We ran DFT (PBEsol) on O interstitial migration in B1 TaC (path: the lowest for long-range travel) (remark: not checked against measurements) and found that its E_mig is 0.87 eV, its migration volume ΔVm = ∂Em/∂P is -0.7 Å3, its ∂Em/∂ε_biax in the (001) plane, tensile strain positive is 25 meV/% and its slope of the hopping barrier versus tensile strain for uniaxial loading along [100] is 11 meV/%.
We ran r2SCAN + Boltzmann transport with a constant mean free path on ZrPtGa (P-62m, no. 189) (r2SCAN structure) (remark: this method missed its lab check; so anisotropic that a polycrystal's value can lie far from the mean; numerically unsure, as it hardly conducts in one direction) and found that its ordinary low-field Hall coefficient RH for B ∥ a at 295 K (negative for electrons) is 0.152 ×10⁻¹⁰ m³/C, its 295 K low-field ordinary Hall coefficient (B along c, electrons negative, holes positive) is -19.4 ×10⁻¹⁰ m³/C and its direction-averaged ordinary low-field Hall coefficient RH at 295 K (negative for electrons) is -6.37 ×10⁻¹⁰ m³/C.